Simulation summary

| crystal | symmetry | case | method | remark | result |
|---|---|---|---|---|---|
| AgTeO3 | P21/m, no. 11 | holes | r2SCAN + SOC | - | Seebeck coefficient at 300 K (doping 1e+18 per cm³) 714 μV/K; Seebeck coefficient at 300 K (doping 1e+19 per cm³) 516 μV/K; Seebeck coefficient at 300 K (doping 1e+20 per cm³) 322 μV/K; Seebeck coefficient at 300 K (doping 1e+21 per cm³) 150 μV/K |
| BeSiSb2 | I-42d, no. 122 | conduction electrons | r2SCAN + SOC | The undoped crystal's own electrons and holes change the coefficient by 10 μV/K or more up to 10¹⁸ per cm³ at 600 K and up to 10¹⁹ at 900 K, and the second set's often at heavier doping and lower temperature too. Those values, of which some even have their sign reversed, hang on the gap, and on giving electrons and holes the same relaxation time. r2SCAN usually makes a gap too narrow. HSE06 gives these bands a gap of 0.73 eV | Seebeck coefficient at 300 K (doping 1e+18 per cm³) -419 μV/K; Seebeck coefficient at 300 K (doping 1e+19 per cm³) -229 μV/K; Seebeck coefficient at 300 K (doping 1e+20 per cm³) -88 μV/K; Seebeck coefficient at 300 K (doping 1e+21 per cm³) -33 μV/K |
| Bi2SrBa2 | Cmc21, no. 36 | holes | HSE06 + SOC | - | Seebeck coefficient at 300 K (doping 1e+18 per cm³) 443 μV/K; Seebeck coefficient at 300 K (doping 1e+19 per cm³) 254 μV/K; Seebeck coefficient at 300 K (doping 1e+20 per cm³) 95 μV/K; Seebeck coefficient at 300 K (doping 1e+21 per cm³) 29 μV/K |
| Ag2HgSiTeSe3 | Cm | holes | r2SCAN + SOC | The undoped crystal's own electrons and holes change the coefficient by 10 μV/K or more up to 10¹⁹ per cm³ at 600 K and up to 10²⁰ at 900 K, and the second set's often at heavier doping and lower temperature too. Those values, of which some even have their sign reversed, hang on the gap, and on giving electrons and holes the same relaxation time. r2SCAN usually makes a gap too narrow. HSE06 gives these bands a gap of 0.81 eV | Seebeck coefficient at 300 K (doping 1e+18 per cm³) 576 μV/K; Seebeck coefficient at 300 K (doping 1e+19 per cm³) 382 μV/K; Seebeck coefficient at 300 K (doping 1e+20 per cm³) 201 μV/K; Seebeck coefficient at 300 K (doping 1e+21 per cm³) 50 μV/K |
| trisodium antimonate | P2/c, no. 13 | holes | r2SCAN + SOC | The holes are so heavy that they may hop rather than move in bands, which the calculation assumes | Seebeck coefficient at 300 K (doping 1e+18 per cm³) 820 μV/K; Seebeck coefficient at 300 K (doping 1e+19 per cm³) 622 μV/K; Seebeck coefficient at 300 K (doping 1e+20 per cm³) 423 μV/K; Seebeck coefficient at 300 K (doping 1e+21 per cm³) 224 μV/K |
| MgCa2Sb2 | Cmc21, no. 36 | conduction electrons | HSE06 + SOC | - | Seebeck coefficient at 300 K (doping 1e+18 per cm³) -382 μV/K; Seebeck coefficient at 300 K (doping 1e+19 per cm³) -194 μV/K; Seebeck coefficient at 300 K (doping 1e+20 per cm³) -58 μV/K |
| BeK4P2 | R-3m, no. 166 | conduction electrons | r2SCAN + SOC | - | Seebeck coefficient at 300 K (doping 1e+18 per cm³) -352 μV/K; Seebeck coefficient at 300 K (doping 1e+19 per cm³) -167 μV/K; Seebeck coefficient at 300 K (doping 1e+20 per cm³) -47 μV/K |
| ErSCl | Pmmn, no. 59 | conduction electrons | hybrid DFT (HSE06) | - | Seebeck coefficient at 300 K (doping 1e+18 per cm³) -564 μV/K; Seebeck coefficient at 300 K (doping 1e+19 per cm³) -372 μV/K; Seebeck coefficient at 300 K (doping 1e+20 per cm³) -209 μV/K; Seebeck coefficient at 300 K (doping 1e+21 per cm³) -78 μV/K |